First-principles data

Hg2 La1 [P6/mmm] | r²SCAN | lightness in the CIE L*a*b* color space: 81 | a* coordinate in CIELAB color space: 2 | CIELAB b* (+ yellow, − blue): 14 | C*: 14
Cs2 F8 K1 U1 [I-4m2] | r2SCAN+U | average partial charge on cesium by Bader partitioning: 0.93 e | average partial charge on potassium by Bader partitioning: 0.92 e | average partial charge on uranium by Bader partitioning: 3.19 e | average partial charge on fluorine by Bader partitioning: -0.75 e
Au1 Cu6 Si1 [Amm2] | r²SCAN (remark: metallic, and in good metals electrons carry most of the heat) | B/G ratio: 3.60 | longitudinal sound velocity vL: 4.66 km/s | transverse elastic wave velocity vt: 2.10 km/s | Debye velocity: 2.37 km/s | θ_Debye: 305 K | minimum lattice thermal conductivity: 0.92 W/m-K
Ir3 Ta1 Ti2 [Pmma] | r²SCAN | closest Ti–Ir contact distance: 2.64 Å | closest Ta–Ir contact distance: 2.71 Å
C12H10O2 [P-1] | r2SCAN+rVV10 | bulk modulus B: 14 GPa
Am1 O6 Rh1 Sr3 [R-3c] | r²SCAN | atomic volume: 14.6 A^3/atom
O9 Ru1 Se3 [Cc] | r²SCAN | rigidity modulus: 20.4 GPa | E: 51.6 GPa | Poisson's coefficient ν: 0.27 | crystallographic density Dx: 4.07 g cm⁻³ | K: 35.5 GPa | AU: 2.0
O1 Se1 Sr1 Zn1 [P212121] | r2SCAN shifted to the HSE06 gap | long-wavelength refractive index: 2.15 | clamped-ion dielectric permittivity ε(∞): 4.64 | index of refraction n for 589 nm light: 2.24 | long-wavelength birefringence: 0.113 | optical birefringence at 589 nm: 0.133 | Abbe number (νd): 18
Li2LaTcN4 [Pmn21] | r²SCAN | atomic volume: 12.9 A^3/atom
Cu1 Sc1 Te2 [R3m] | r2SCAN+rVV10 | average partial charge on copper by Bader partitioning: 0.16 e | average partial charge on scandium by Bader partitioning: 1.67 e | average partial charge on tellurium by Bader partitioning: -0.92 e
Hg1 Pd3 [I4/mmm] | r²SCAN | unscreened plasma energy of the conduction electrons: 4.69 eV | minimum unscreened plasma energy over polarizations: 4.15 eV | Q_LSP (−ε′/ε″) at 633 nm: 0.49 | percentage of solar radiation absorbed by an opaque slab: 36 % | T_lum (film thickness 10 nm): 28 % | spectral width of the indefinite-permittivity range: 0.00 eV
Au4 Nb5 Si4 [I4/m] | r²SCAN | atomic volume: 16.4 A^3/atom